Compound & System & Theory & Remark & C_Q (e²qQ/h) of ¹⁷O [MHz] \\
\hline
a-InGaZnO₄ (cooling rate 270 K/ps) & O atom (bonded to 1 In, 1 Ga and 1 Zn at 1.81 to 2.10 Å), no defects, quench #4 & LAK on r²SCAN geometries & such values missed their lab check; a learned potential made the glass & 2.99 \\